Relaxed structures from a DFT study of the reaction Ti(OiPr)4 → Ti(OiPr)3* + OiPr* (dissociative adsorption) on bare α-Al2O3(0001)

They can include metastable forms, forms that only their symmetry keeps from distorting, and reference structures, such as a clean host or a free molecule. Many lattices were held, and may come from another functional. Learned potentials proposed many of the starting structures, and made any amorphous part.

A slab (56 Al, 12 C, 28 H, 88 O and 1 Ti atoms), relaxed in r2SCAN+rVV10 with the first 35 atoms held:
185
Lattice="12.5758 0 0 -6.2879 10.891 0 0 0 27.5" pbc="T T F"
Al 0.001 0 6
Al 8.085 1.556 6
Al 3.594 3.112 6
Al -0.897 4.668 6
Al 7.187 6.224 6
Al 2.696 7.78 6
Al -1.796 9.335 6
O 11.002 0.59 6.137
O 1.299 1.069 6.137
O 3.871 1.453 6.137
O 6.511 2.146 6.137
O 9.383 2.625 6.137
O -0.621 3.009 6.137
O 2.019 3.702 6.137
O 4.892 4.181 6.137
O 7.464 4.565 6.137
O -2.472 5.258 6.137
O 0.401 5.737 6.137
O 2.972 6.121 6.137
O 5.612 6.814 6.137
O -4.091 7.293 6.137
O -1.519 7.677 6.137
O 1.121 8.369 6.137
O 3.994 8.848 6.137
O 6.565 9.233 6.137
O -3.37 9.925 6.137
O -0.498 10.404 6.137
O 2.074 10.789 6.137
Al 5.391 1.038 7.002
Al 0.899 2.594 7.002
Al 8.984 4.149 7.002
Al 4.492 5.705 7.002
Al 0.001 7.261 7.002
Al -4.491 8.817 7.002
Al 3.594 10.373 7.002
Al 2.697 0.519 7.281
Al 10.784 2.075 7.277
Al 6.286 3.633 7.273
Al 1.799 5.186 7.285
Al -2.694 6.743 7.283
Al 5.389 8.299 7.285
Al 0.9 9.849 7.279
O 4.279 0.05 8.281
O 6.786 0.549 8.265
O 9.599 0.929 8.277
O -0.212 1.619 8.284
O 2.298 2.109 8.279
O 5.101 2.487 8.265
O 7.862 3.181 8.26
O 10.382 3.678 8.275
O 0.61 4.046 8.282
O 3.383 4.736 8.267
O 5.888 5.236 8.271
O 8.698 5.61 8.283
O -1.111 6.289 8.284
O 1.403 6.783 8.291
O 4.204 7.157 8.278
O 6.973 7.845 8.287
O -3.089 8.336 8.288
O -0.283 8.707 8.288
O 2.48 9.397 8.283
O 4.998 9.9 8.295
O -4.77 10.267 8.285
Al 8.068 1.554 9.129
Al 0.019 0 9.185
Al 3.596 3.116 9.157
Al -0.901 4.675 9.167
Al 7.174 6.227 9.181
Al 2.704 7.778 9.187
Al -1.792 9.324 9.186
Al 5.382 1.023 9.567
Al 0.925 2.596 9.61
Al 8.963 4.183 9.581
Al 4.489 5.712 9.574
Al 0.012 7.254 9.588
Al -4.49 8.811 9.583
Al 3.593 10.358 9.601
O 3.887 1.65 10.443
O 6.677 2.019 10.429
O 9.17 2.527 10.387
O 2.223 3.61 10.428
O 7.451 4.799 10.436
O 8.378 0.12 10.468
O 11.201 0.513 10.481
O 1.077 0.976 10.503
O -0.623 3.207 10.455
O 4.716 4.094 10.46
O -2.282 5.112 10.493
O 0.219 5.629 10.49
O 2.996 6.323 10.497
O 5.776 6.707 10.49
O 8.307 7.198 10.498
O -1.496 7.863 10.497
O 1.303 8.255 10.494
O 3.81 8.742 10.465
O 6.587 9.449 10.489
O -3.202 9.8 10.496
O -0.676 10.303 10.487
Al 10.712 2.108 11.194
Al 6.296 3.637 11.426
Al 2.688 0.534 11.476
Al 1.797 5.148 11.494
Al -2.69 6.693 11.505
Al 5.387 8.331 11.482
Al 0.929 9.853 11.491
Al 8.069 1.561 11.687
Al 3.588 3.101 11.713
Al 0.003 0.063 11.808
Al -0.858 4.62 11.762
Al 7.198 6.212 11.766
Al 2.707 7.798 11.774
Al -1.783 9.319 11.768
O 9.671 1.173 12.548
O 2.466 1.999 12.514
O 7.695 3.095 12.479
O 6.993 0.461 12.618
O 5.125 2.69 12.572
O 10.523 3.477 12.615
O 0.634 4.167 12.606
O 3.202 4.613 12.62
O 6.072 5.104 12.624
O 8.712 5.752 12.631
O -1.287 6.135 12.647
O 1.587 6.661 12.628
O 4.224 7.38 12.646
O 6.788 7.751 12.625
O -2.902 8.201 12.633
O -0.256 8.907 12.631
O 2.334 9.339 12.634
O 5.142 9.831 12.587
O -4.771 10.488 12.644
O -2.19 10.847 12.624
Al 5.397 1.031 12.716
Al 4.492 5.707 12.68
Al 0.002 7.236 12.727
Al -4.478 8.82 12.672
O -0.338 1.6 12.954
Al 8.907 4.121 13.106
Al 3.603 10.38 13.119
Al 1.141 2.677 13.374
Ti 10.749 2.086 14.088
H 3.645 2.556 14.528
O 9.189 3.331 14.687
O 10.209 0.28 14.751
H 6.493 2.701 14.756
O 1.645 2.719 15.037
H 6.201 9.734 14.963
H 7.522 1.293 15.12
H 3.994 8.513 15.115
H -0.906 5.367 15.186
H 2.899 0.403 15.411
C 2.996 2.552 15.417
H 7.243 5.013 15.401
C 7.154 2.249 15.503
O -0.991 2.746 15.482
H 3.279 4.662 15.736
H 0.71 4.812 15.686
H 0.142 0.414 15.763
C 8.307 3.187 15.815
C 5.937 10.332 15.84
C 4.43 10.467 15.924
C -0.312 4.988 16.024
C 3.724 9.126 15.986
H 2.639 9.251 16.003
C 3.169 1.205 16.106
C 7.83 4.571 16.217
C 3.434 3.726 16.285
H 4.206 1.05 16.427
H 6.582 2.063 16.418
H 8.674 5.231 16.434
H 4.496 3.646 16.542
C -0.919 3.696 16.542
H 8.91 2.75 16.624
H 6.312 9.83 16.737
H 10.437 0.195 16.785
H -1.958 3.896 16.839
H -0.317 5.734 16.824
H 4.027 8.577 16.881
H 2.523 1.135 16.989
H 7.188 4.518 17.101
H 2.857 3.779 17.215
H 0.837 2.809 17.379
C -0.168 3.078 17.704
H -0.679 2.177 18.057
H -0.111 3.789 18.532

A slab (56 Al, 12 C, 28 H, 88 O and 1 Ti atoms), relaxed in r2SCAN+rVV10 with the first 35 atoms held:
185
Lattice="12.5758 0 0 -6.2879 10.891 0 0 0 27.5" pbc="T T F"
Al 0.001 0 6
Al 8.085 1.556 6
Al 3.594 3.112 6
Al -0.897 4.668 6
Al 7.187 6.224 6
Al 2.696 7.78 6
Al -1.796 9.335 6
O 11.002 0.59 6.137
O 1.299 1.069 6.137
O 3.871 1.453 6.137
O 6.511 2.146 6.137
O 9.383 2.625 6.137
O -0.621 3.009 6.137
O 2.019 3.702 6.137
O 4.892 4.181 6.137
O 7.464 4.565 6.137
O -2.472 5.258 6.137
O 0.401 5.737 6.137
O 2.972 6.121 6.137
O 5.612 6.814 6.137
O -4.091 7.293 6.137
O -1.519 7.677 6.137
O 1.121 8.369 6.137
O 3.994 8.848 6.137
O 6.565 9.233 6.137
O -3.37 9.925 6.137
O -0.498 10.404 6.137
O 2.074 10.789 6.137
Al 5.391 1.038 7.002
Al 0.899 2.594 7.002
Al 8.984 4.149 7.002
Al 4.492 5.705 7.002
Al 0.001 7.261 7.002
Al -4.491 8.817 7.002
Al 3.594 10.373 7.002
Al 2.696 0.519 7.282
Al 10.779 2.072 7.278
Al 6.29 3.631 7.285
Al 1.801 5.187 7.274
Al -2.698 6.744 7.28
Al 5.39 8.298 7.285
Al 0.899 9.854 7.281
O 4.273 0.064 8.287
O 6.786 0.555 8.283
O 9.595 0.931 8.284
O -0.208 1.618 8.277
O 2.306 2.11 8.281
O 5.104 2.487 8.286
O 7.873 3.171 8.292
O 10.379 3.672 8.276
O 0.621 4.049 8.261
O 3.388 4.731 8.27
O 5.895 5.23 8.278
O 8.697 5.602 8.284
O -1.119 6.296 8.265
O 1.402 6.787 8.265
O 4.209 7.151 8.268
O 6.97 7.84 8.294
O -3.096 8.34 8.289
O -0.298 8.717 8.28
O 2.477 9.404 8.279
O 4.998 9.898 8.284
O -4.777 10.265 8.286
Al -0.892 4.683 9.131
Al 0.01 0.001 9.172
Al 8.076 1.543 9.182
Al 3.601 3.121 9.178
Al 7.184 6.216 9.189
Al 2.7 7.778 9.159
Al -1.807 9.338 9.185
Al 5.385 1.041 9.583
Al 0.935 2.594 9.584
Al 8.975 4.158 9.601
Al 4.5 5.704 9.568
Al -0.007 7.275 9.565
Al -4.501 8.81 9.589
Al 3.587 10.352 9.61
O -0.604 3.239 10.394
O 2.228 3.596 10.431
O 0.21 5.658 10.428
O 1.283 8.256 10.444
O 3.814 8.721 10.43
O 8.392 0.136 10.498
O 11.179 0.494 10.463
O 1.079 0.977 10.497
O 3.875 1.656 10.497
O 6.689 2.021 10.483
O 9.218 2.496 10.477
O 4.721 4.094 10.485
O 7.467 4.779 10.462
O -2.284 5.135 10.471
O 2.989 6.32 10.459
O 5.771 6.688 10.505
O 8.296 7.191 10.497
O -1.516 7.88 10.487
O 6.565 9.443 10.497
O -3.222 9.812 10.5
O -0.691 10.32 10.491
Al 10.834 2.111 11.214
Al 1.803 5.181 11.419
Al 2.65 0.543 11.509
Al 6.322 3.617 11.478
Al -2.705 6.715 11.497
Al 5.358 8.324 11.5
Al 0.916 9.856 11.47
Al -0.881 4.678 11.688
Al 2.691 7.795 11.719
Al 8.138 1.528 11.799
Al 3.579 3.106 11.76
Al 7.205 6.203 11.777
Al -1.816 9.335 11.765
Al 6.23 10.884 11.773
O 0.639 4.242 12.473
O 2.294 9.315 12.514
O 6.979 0.448 12.637
O -0.436 1.597 12.633
O 2.423 2.034 12.636
O 5.117 2.693 12.619
O 7.738 3.08 12.58
O -2.016 3.493 12.561
O 3.195 4.645 12.597
O 6.085 5.097 12.642
Al 4.507 5.712 12.629
O 8.725 5.752 12.638
O -1.291 6.16 12.625
O 1.571 6.666 12.579
O 4.195 7.375 12.622
O 6.776 7.743 12.628
O -2.932 8.216 12.631
O -0.289 8.924 12.613
O 5.088 9.819 12.619
O -2.224 10.862 12.631
Al 5.387 1.026 12.684
Al -0.001 7.263 12.7
Al -4.509 8.829 12.718
O -4.82 10.496 12.656
O 9.656 1.074 12.912
Al 0.916 2.687 13.122
Al 8.984 4.131 13.125
Al 3.532 10.154 13.361
Ti 10.829 2.106 14.097
H 2.272 4.47 14.618
O 0.07 2.945 14.695
H 2.479 7.884 14.69
O 9.476 3.418 14.756
H -0.144 4.99 14.836
H 7.074 2.128 14.856
H 0.614 9.509 14.974
O 3.243 9.781 15.032
H 7.099 4.644 15.068
H 0.981 0.105 15.351
O 11.059 0.964 15.393
C 0.285 4.174 15.435
C 2.526 8.65 15.481
H 8.325 1.131 15.631
C 1.776 4.39 15.59
C 7.713 2.033 15.737
C 1.1 9.049 15.839
C 8.56 3.28 15.887
C 7.736 4.55 15.958
H 8.377 5.433 16.029
H 1.962 5.325 16.127
H 5.094 10.021 16.123
H 2.222 3.569 16.161
H 0.511 8.178 16.157
C 11.664 0.15 16.396
C 0.598 0.304 16.357
H 4.262 7.727 16.389
H 7.083 1.917 16.624
H 0.914 1.306 16.654
H -1.479 3.912 16.667
C 3.256 8.05 16.676
H 1.105 9.77 16.665
H 9.195 3.189 16.776
C -0.412 4.107 16.779
H 7.08 4.525 16.832
H -5.247 10.47 17.046
H 2.719 7.187 17.082
H -0.296 5.064 17.295
H 0.028 3.326 17.405
H 3.347 8.796 17.473
H 9.955 0.376 17.677
C 11.039 0.498 17.732
H 11.269 1.529 18.015
H 5.137 10.723 18.508

A slab (56 Al, 12 C, 28 H, 88 O and 1 Ti atoms), relaxed in r2SCAN+rVV10 with the first 35 atoms held:
185
Lattice="12.5758 0 0 -6.2879 10.891 0 0 0 27.5" pbc="T T F"
Al 0.001 0 6
Al 8.085 1.556 6
Al 3.594 3.112 6
Al -0.897 4.668 6
Al 7.187 6.224 6
Al 2.696 7.78 6
Al -1.796 9.335 6
O 11.002 0.59 6.137
O 1.299 1.069 6.137
O 3.871 1.453 6.137
O 6.511 2.146 6.137
O 9.383 2.625 6.137
O -0.621 3.009 6.137
O 2.019 3.702 6.137
O 4.892 4.181 6.137
O 7.464 4.565 6.137
O -2.472 5.258 6.137
O 0.401 5.737 6.137
O 2.972 6.121 6.137
O 5.612 6.814 6.137
O -4.091 7.293 6.137
O -1.519 7.677 6.137
O 1.121 8.369 6.137
O 3.994 8.848 6.137
O 6.565 9.233 6.137
O -3.37 9.925 6.137
O -0.498 10.404 6.137
O 2.074 10.789 6.137
Al 5.391 1.038 7.002
Al 0.899 2.594 7.002
Al 8.984 4.149 7.002
Al 4.492 5.705 7.002
Al 0.001 7.261 7.002
Al -4.491 8.817 7.002
Al 3.594 10.373 7.002
Al 2.697 0.519 7.282
Al 10.784 2.075 7.278
Al 6.286 3.633 7.274
Al 1.798 5.186 7.285
Al -2.694 6.743 7.282
Al 5.389 8.299 7.286
Al 0.9 9.85 7.28
O 4.279 0.05 8.281
O 6.786 0.549 8.265
O 9.599 0.929 8.277
O -0.212 1.619 8.285
O 2.298 2.109 8.279
O 5.101 2.487 8.265
O 7.861 3.182 8.259
O 10.382 3.678 8.275
O 0.61 4.046 8.282
O 3.383 4.736 8.268
O 5.888 5.236 8.271
O 8.698 5.61 8.283
O -1.111 6.289 8.284
O 1.403 6.783 8.291
O 4.204 7.158 8.278
O 6.973 7.846 8.287
O -3.088 8.336 8.288
O -0.283 8.707 8.288
O 2.481 9.397 8.284
O 4.998 9.901 8.295
O -4.769 10.267 8.286
Al 8.068 1.554 9.128
Al 0.019 0 9.186
Al 3.597 3.117 9.157
Al -0.9 4.675 9.167
Al 7.173 6.228 9.18
Al 2.704 7.778 9.188
Al -1.792 9.323 9.186
Al 5.381 1.022 9.568
Al 0.925 2.596 9.611
Al 8.962 4.184 9.58
Al 4.49 5.712 9.575
Al 0.013 7.255 9.588
Al -4.49 8.811 9.584
Al 3.593 10.358 9.601
O 3.886 1.65 10.444
O 6.676 2.019 10.429
O 9.168 2.528 10.385
O 2.224 3.61 10.429
O 7.451 4.799 10.435
O 8.378 0.12 10.469
O 11.201 0.514 10.483
O 1.078 0.977 10.506
O -0.624 3.206 10.456
O 4.716 4.093 10.459
O -2.282 5.11 10.493
O 0.22 5.629 10.489
O 2.996 6.324 10.496
O 5.777 6.707 10.488
O 8.308 7.197 10.497
O -1.495 7.863 10.497
O 1.304 8.256 10.494
O 3.811 8.744 10.466
O 6.587 9.45 10.489
O -3.201 9.8 10.497
O -0.676 10.303 10.486
Al 10.708 2.11 11.192
Al 6.295 3.637 11.425
Al 2.689 0.534 11.479
Al 1.798 5.148 11.493
Al -2.689 6.692 11.504
Al 5.388 8.33 11.484
Al 0.929 9.853 11.491
Al 8.068 1.562 11.687
Al 3.588 3.1 11.714
Al 0.005 0.064 11.809
Al -0.857 4.619 11.763
Al 7.199 6.21 11.764
Al 2.708 7.798 11.774
Al -1.783 9.319 11.767
O 9.673 1.178 12.546
O 2.466 1.999 12.518
O 7.695 3.096 12.479
O 6.994 0.461 12.618
O 5.126 2.69 12.572
O 10.527 3.474 12.618
O 0.635 4.166 12.606
O 3.203 4.614 12.619
O 6.072 5.104 12.623
O 8.713 5.75 12.629
O -1.286 6.135 12.645
O 1.588 6.661 12.626
O 4.225 7.38 12.644
O 6.79 7.749 12.622
O -2.9 8.2 12.631
O -0.256 8.907 12.63
O 2.335 9.339 12.636
O 5.146 9.831 12.589
O -4.769 10.485 12.644
O -2.188 10.847 12.623
Al 5.398 1.031 12.718
Al 4.492 5.709 12.684
Al 0.003 7.236 12.726
Al -4.477 8.817 12.671
O -0.333 1.597 12.971
Al 8.908 4.119 13.107
Al 3.604 10.383 13.107
Al 1.145 2.68 13.381
Ti 10.752 2.082 14.097
H 3.655 2.578 14.524
O 10.208 0.262 14.743
O 9.184 3.33 14.69
H 6.483 2.679 14.756
O 1.658 2.745 15.04
H 6.348 10.072 14.955
H 7.534 1.29 15.129
H -0.988 5.391 15.103
H 7.193 4.999 15.342
H 2.878 0.418 15.392
C 3.009 2.565 15.414
C 7.151 2.243 15.506
O -0.985 2.772 15.477
H 0.658 4.884 15.561
H 4.098 9.349 15.69
C 8.288 3.204 15.809
H 3.283 4.669 15.785
C -0.357 5.047 15.929
C 4.428 10.381 15.875
C 5.942 10.425 15.906
H 0.019 0.55 16.08
C 3.178 1.209 16.086
C 7.782 4.588 16.171
C 3.458 3.719 16.302
H 4.22 1.035 16.382
H 6.581 2.054 16.422
H 8.613 5.269 16.377
H 4.525 3.641 16.534
C -0.912 3.758 16.507
H 8.883 2.797 16.637
H -0.349 5.816 16.708
H 6.313 9.781 16.709
H -1.949 3.934 16.827
H 2.552 1.142 16.984
C 10.064 0.009 17.137
H 7.137 4.542 17.052
H 2.687 10.852 17.063
H 2.903 3.74 17.246
H 10.361 1.046 17.31
H 0.893 2.953 17.311
C -0.103 3.212 17.666
H 4.093 10.306 17.998
H -0.57 2.321 18.092
H -0.028 3.968 18.453

A slab (56 Al, 12 C, 28 H, 88 O and 1 Ti atoms), relaxed in r2SCAN+rVV10 with the first 35 atoms held:
185
Lattice="12.5758 0 0 -6.2879 10.891 0 0 0 27.5" pbc="T T F"
Al 0.001 0 6
Al 8.085 1.556 6
Al 3.594 3.112 6
Al -0.897 4.668 6
Al 7.187 6.224 6
Al 2.696 7.78 6
Al -1.796 9.335 6
O 11.002 0.59 6.137
O 1.299 1.069 6.137
O 3.871 1.453 6.137
O 6.511 2.146 6.137
O 9.383 2.625 6.137
O -0.621 3.009 6.137
O 2.019 3.702 6.137
O 4.892 4.181 6.137
O 7.464 4.565 6.137
O -2.472 5.258 6.137
O 0.401 5.737 6.137
O 2.972 6.121 6.137
O 5.612 6.814 6.137
O -4.091 7.293 6.137
O -1.519 7.677 6.137
O 1.121 8.369 6.137
O 3.994 8.848 6.137
O 6.565 9.233 6.137
O -3.37 9.925 6.137
O -0.498 10.404 6.137
O 2.074 10.788 6.137
Al 5.39 1.038 7.002
Al 0.899 2.594 7.002
Al 8.984 4.149 7.002
Al 4.492 5.705 7.002
Al 0.001 7.261 7.002
Al -4.49 8.817 7.002
Al 3.594 10.373 7.002
Al 2.696 0.519 7.281
Al 10.783 2.075 7.279
Al 6.287 3.633 7.274
Al 1.798 5.186 7.286
Al -2.694 6.742 7.283
Al 5.389 8.299 7.285
Al 0.9 9.85 7.28
O 4.279 0.051 8.28
O 6.786 0.55 8.265
O 9.597 0.929 8.277
O -0.213 1.62 8.284
O 2.297 2.11 8.279
O 5.101 2.488 8.265
O 7.863 3.181 8.262
O 10.382 3.678 8.277
O 0.608 4.047 8.284
O 3.382 4.737 8.268
O 5.888 5.236 8.27
O 8.699 5.609 8.282
O -1.11 6.289 8.286
O 1.404 6.783 8.294
O 4.203 7.158 8.278
O 6.974 7.844 8.286
O -3.088 8.335 8.287
O -0.283 8.706 8.289
O 2.479 9.398 8.284
O 4.997 9.9 8.293
O -4.77 10.267 8.283
Al 8.07 1.554 9.131
Al 0.018 0 9.182
Al 3.595 3.116 9.159
Al -0.902 4.675 9.172
Al 7.175 6.225 9.178
Al 2.704 7.78 9.189
Al -1.792 9.324 9.184
Al 5.382 1.023 9.566
Al 0.922 2.598 9.61
Al 8.965 4.18 9.585
Al 4.489 5.713 9.57
Al 0.012 7.255 9.589
Al -4.49 8.81 9.582
Al 3.591 10.36 9.602
O 3.888 1.651 10.443
O 6.675 2.02 10.43
O 9.177 2.524 10.395
O 2.22 3.61 10.43
O 7.451 4.799 10.431
O 8.375 0.121 10.472
O 11.197 0.511 10.478
O 1.077 0.976 10.498
O -0.625 3.21 10.462
O 4.712 4.095 10.459
O -2.282 5.113 10.497
O 0.219 5.631 10.497
O 3 6.322 10.505
O 5.773 6.709 10.485
O 8.308 7.196 10.498
O -1.495 7.862 10.5
O 1.303 8.257 10.497
O 3.807 8.744 10.463
O 6.585 9.449 10.483
O -3.201 9.799 10.49
O -0.675 10.304 10.486
Al 10.722 2.103 11.214
Al 6.291 3.638 11.42
Al 2.686 0.534 11.469
Al 1.793 5.147 11.5
Al -2.692 6.691 11.509
Al 5.386 8.332 11.477
Al 0.928 9.858 11.497
Al 8.068 1.565 11.689
Al 3.584 3.101 11.718
Al 0 0.061 11.799
Al -0.86 4.621 11.772
Al 7.2 6.213 11.76
Al 2.704 7.805 11.777
Al -1.785 9.318 11.763
O 2.465 1.997 12.513
O 7.687 3.1 12.473
O 6.988 0.47 12.627
O 9.662 1.173 12.562
O 5.121 2.696 12.58
O 10.515 3.49 12.632
O 0.633 4.164 12.619
O 3.197 4.614 12.621
O 6.06 5.112 12.6
Al 4.48 5.715 12.639
O 8.707 5.749 12.636
O 1.585 6.664 12.629
O 4.222 7.389 12.644
O 6.788 7.752 12.619
O -2.904 8.202 12.629
O -0.258 8.911 12.63
O 2.335 9.347 12.639
O 5.143 9.829 12.578
O -4.773 10.488 12.636
O -2.192 10.847 12.61
Al 5.389 1.036 12.705
O -1.288 6.136 12.655
Al 0 7.239 12.721
Al -4.479 8.821 12.675
O -0.366 1.602 12.913
Al 8.897 4.117 13.12
Al 3.611 10.38 13.126
Al 1.12 2.65 13.361
Ti 10.728 2.098 14.097
H 3.621 2.846 14.694
O 9.094 3.254 14.693
H 6.713 4.48 14.656
O 10.271 0.269 14.756
H 7.388 2.105 14.805
H 3.082 0.414 14.889
H 6.289 9.692 14.851
O 1.593 2.583 15.032
H 4.086 8.494 15.106
C 7.911 2.846 15.426
O -0.972 2.855 15.399
H -1.469 5.441 15.396
C 2.93 2.484 15.474
H 0.263 0.402 15.579
C 7.024 4.06 15.617
C 6.071 10.32 15.719
C 3.275 1.03 15.771
C 4.571 10.447 15.889
C 3.874 9.106 15.993
H 4.331 0.921 16.053
H 2.792 9.228 16.088
H 6.116 3.777 16.156
H 0.459 4.032 16.153
H 7.549 4.825 16.199
C -0.567 3.765 16.419
C -1.453 4.997 16.397
H 2.913 4.412 16.459
H 2.664 0.658 16.603
H 8.951 1.356 16.603
H 6.497 9.854 16.612
C 8.299 2.219 16.748
C 3.107 3.363 16.705
H -2.479 4.766 16.688
H 10.639 0.169 16.772
H 4.24 8.559 16.866
H 4.122 3.285 17.109
H -1.049 5.736 17.095
H 7.398 1.877 17.266
H 8.805 2.945 17.389
H 2.408 3.056 17.49
H 0.084 2.145 17.668
C -0.561 3.024 17.741
H 11.005 2.705 18.017
H -0.176 3.673 18.532
